According to transition-state theory on optB88-vdW//r²SCAN+rVV10 (no better than guessing on published processes), the initial uptake of tricarbonyl(trimethylenemethane)ruthenium after the inhibitor trimethoxy(propyl)silane (100 Pa; a layer with a one-molecule gap in each cell wherever it stays) on (100)-oriented Si substrate (2×1, every dimer atom bonded to one H) relative to an amorphous SiO₂ substrate (4.1 OH/nm²) (P_prec = 10 Pa) (remark: r2SCAN+rVV10 missed its lab check on sticking probabilities; first steps on ideal surfaces, not a film's selectivity; one patch of a glass that a learned potential made; the limits are for a further step that takes 1 s or no time; the reference surface relaxed to a lower form; the slab has a lower form; this approach missed its lab check on selectivity; uptake on H-terminated Si is rough) has a lower bound of the common logarithm of the H-terminated Si to SiO₂ uptake-rate ratio at T = 250 °C of -4.4, a lower bound of the common logarithm of the H-terminated Si to SiO₂ uptake-rate ratio at T = 350 °C of -3.7, an upper limit on the base-10 logarithm of the ratio of precursor uptake rates on hydrogen-passivated silicon versus SiO₂ at 250 °C of -0.3 and an upper limit on the base-10 logarithm of the ratio of precursor uptake rates on hydrogen-passivated silicon versus SiO₂ at 350 °C of -0.2.